| Compound | System | Theory | Remark | Binding energy per atom against free atoms (positive if bound) [eV] | Energy to split into adsorbed clusters of 3 and 2 atoms [eV] |
|---|---|---|---|---|---|
| a 5-atom Mn cluster on α-cristobalite SiO2(101) with 2.4 OSiMe3 and 2.4 OH per nm² | lowest form found, unreacted with the surface | GGA-PBEsol | the same calculation in r2SCAN+rVV10 missed its lab check; may include a change of the surface itself; an atom lies within the surface; rests on an intact structure that is metastable against reacting with the surface | 1.75 | 3.63 |